Computed values

Compound  Symmetry  Case  Functional  Lattice parameter a [Å]  Lattice constant b [Å]  c lattice constant [Å]  Crystal density [g/cm^3]  Average nearest-neighbour interatomic distance [Å]  Shortest center-to-vertex distance in the Ca coordination polyhedron [Å]  lab value
orthorhombic CaO2  Immm  2.5 GPa  r2SCAN  3.984  4.142  4.550  3.188  1.796  2.391  CaO2 (I4/mmm) at ambient pressure: density = 3.23 g/cm³